With PET-OMat-S (machine-learned potential), we obtain for Co<sub>4</sub>Fe<sub>6</sub>MnNi in C2/m, No. 12 a ΔE<sub>f</sub> of 0.01 eV atom⁻¹.

Calculations on Ag<sub>2</sub>Ti in Cmcm, No. 63 with HSE06 (remark: not the ground state) yield a total magnetic moment per atom of 0.28 Bohr magnetons per atom.

With DD-r2SCANH, we obtain for strontium tungstate (SrWO<sub>4</sub>) in P2/c, No. 13 a calculated electronic band gap of 5.97 eV.

Calculations on TaV<sub>2</sub> in I4/mmm, No. 139 with r2SCAN+SOC yield an average DOS within approximately ±0.2 eV of the Fermi level of 1.389 states/eV per atom and a ⟨v<sub>F</sub>⟩ of 3.501 10⁵ m/s.